Calculated properties

calcium ferrite-type CaAl2O4 in Pnma, element: O
functional: r2SCAN, initial state alone
mean initial-state E_B(O 1s): 526.10 eV
maximum O 1s BE difference between sites (initial-state estimate): 0.55 eV